Task: estimate the r2SCAN ΔSCF on r2SCAN+rVV10 geometries result for a Mg atom (bonded to 3 O of the surface) of the adsorbed product of the step O-H* + O-Mg(C5H5)* → (O)2Mg* + CpH (earlier: MgCp2 binds at O-H and loses Cp as CpH) on hydroxylated α-Al2O3(0001) surface with 15.3 bridging OH groups per nm² (coverage 0.73 per nm²) (remark: its lab check passed, but had no case like this; its calibration, in a metal, may not carry over; the product may have lower forms).
Answer: EB(Mg 2p3/2) (adsorbate-free surface E_vac = 0, calibrated to one experimental line) 53.96 eV

Task: estimate the r2SCAN ΔSCF on r2SCAN+rVV10 geometries result for a Mg atom (bonded to 5 C, and to 2 Ni and Al of the surface) of adsorbed MgCp2 (with a ligand detached from its metal) on bare NiAl(110) (coverage 1.08 per nm²) (remark: its lab check passed, but had no case like this; partly dissociated, with a bond stretched by over 18%; its calibration, in a metal, may not carry over).
Answer: Mg 2p3/2 binding energy (referenced to the Fermi level, calibrated to one measured line) 50.42 eV